Simulation summary

- Zn–acac bond cleavage (Zn(acac)* → Zn* + acac*) on the Cu(111) facet, acac: acetylacetonate: rev-vdW-DF2 Zn-O distance in the transition state (breaking bond) 2.62 Å, magnitude of the transition state's imaginary frequency (rigid slab) 65 cm-1, net Bader charge on the adsorbate in the transition state -0.43 e, zero-point correction to the forward barrier -0.06 eV